DFT results

| Formula | System | Functional | Remark | Result |
|---|---|---|---|---|
| amorphous Si3N4 with NH2 and NH surface densities of 4.3 and 4.3 nm⁻², respectively | C atom (bonded to 3 H and N; C-N 1.48 Å; one of 7 alike) of intact adsorbed Hf(NMe2)4, coverage 0.86 per nm² | HSE06 ΔSCF on r2SCAN+rVV10 geometries | not checked against measurements; one small patch, and a learned potential made the glass; the surface is metastable, as it has a lower form; a bond of the surface opens | carbon 1s core-electron binding-energy shift relative to C bonded to 3 H and N in gaseous Hf(NMe2)4, averaged over 8 such atoms -1.02 eV |
| a-SiO2 functionalized with OH at 4.1 groups/nm² | C atom (in a molecule with no bond to the surface; bonded to H, 2 C and Ru; one of 4 alike) of intact adsorbed tricarbonyl(1,3-cyclohexadiene)ruthenium, coverage 0.69 per nm² | r2SCAN ΔSCF on r2SCAN+rVV10 geometries | not checked against measurements; one small patch, and a learned potential made the glass; the surface is metastable, as it has a lower form | core-level C 1s binding-energy shift (relative to C bonded to H, 2 C and Ru in gaseous Ru(chd)(CO)3, a mean over 4 such atoms) -0.73 eV; initial-state part of the C 1s shift (relative to C bonded to H, 2 C and Ru in gaseous Ru(chd)(CO)3, a mean over 4 such atoms) 0.05 eV; final-state (screening) part of the C 1s shift (relative to C bonded to H, 2 C and Ru in gaseous Ru(chd)(CO)3, a mean over 4 such atoms) -0.78 eV |
| bare a-HfO2 surface | C atom (in CH3O; bonded to 3 H and O) of reacted MeOH (split into CH3O (on Hf) and H (on O)), coverage 0.84 per nm² | PBEsol ΔSCF on r2SCAN+rVV10 geometries | not checked against measurements; one small patch, and a learned potential made the glass; other products may be lower | C 1s CLS (reference: C bonded to 3 H and O in gas-phase MeOH) -1.44 eV |
| hydroxylated α-Al2O3(0001), with 15.3 bridging OH per nm² | C atom (in C9H24HfN3; bonded to 3 H and N; one of 3 alike) of the adsorbed product of the step O-H* + Hf(NEtMe)4 → O-Hf(NEtMe)3* + HNEtMe, coverage 0.73 per nm² | r2SCAN ΔSCF on r2SCAN+rVV10 geometries | not checked against measurements; the product may have lower forms | core-level C 1s binding-energy shift relative to C bonded to 3 H and N in gaseous Hf(NEtMe)4, a mean over 4 such atoms -1.49 eV; ΔEIS(C 1s) relative to C bonded to 3 H and N in gaseous Hf(NEtMe)4, averaged over 4 such atoms -0.70 eV; final-state part of the C 1s binding-energy shift vs. the mean of 4 C atoms bonded to 3 H and N in gas-phase Hf(NEtMe)4 -0.79 eV |